{"formula": "amorphous La2O3 on amorphous SiO2", "case": "at interface 1", "xc": "HSE", "remark": "one small model of the interface; this method missed its lab check", "valence band offset, VBM of amorphous La2O3 minus VBM of amorphous SiO2 [eV]": 2.05, "conduction band offset (CBO) of amorphous SiO2 relative to amorphous La2O3, positive if the SiO2 CBM is higher [eV]": 0.70}